According to PET-OMAD-S (machine-learned potential), Pb₄CdS₅ (lead cadmium sulfide) (I4, no. 79) has an elastic stiffness c44 of 12.38 GPa, a Hill-averaged Poisson ratio of 0.316, a v_L (polycrystal) of 3.294 km s⁻¹, an aggregate shear-wave velocity V_S of 1.708 km s⁻¹ and a Debye temperature from elastic constants of 195.8 K.
At the vdW-DF-cx level, Sc₃Ga intermetallic (Pm3̄m, no. 221) shows an elastic stiffness c44 of 47.65 GPa, a Hill-averaged Poisson ratio of 0.252, a v_L (polycrystal) of 5.372 km s⁻¹, an aggregate shear-wave velocity V_S of 3.092 km s⁻¹ and a Debye temperature from elastic constants of 374.0 K.
At the PET-MAD-S 1.6 (machine-learned potential) level, Mg₄Li₃Ge (magnesium lithium germanide) (R3̄m, no. 166) shows an elastic stiffness c44 of 14.81 GPa, a Hill-averaged Poisson ratio of 0.355, a v_L (polycrystal) of 4.778 km s⁻¹, an aggregate shear-wave velocity V_S of 2.267 km s⁻¹ and a Debye temperature from elastic constants of 284.2 K.
According to PET-OMat-S (machine-learned potential), Ti₃NiTe₆ (titanium nickel telluride) (R3̄, no. 148) has an elastic stiffness c44 of 39.55 GPa, a Hill-averaged Poisson ratio of 0.253, a v_L (polycrystal) of 3.733 km s⁻¹, an aggregate shear-wave velocity V_S of 2.146 km s⁻¹ and a Debye temperature from elastic constants of 245.9 K.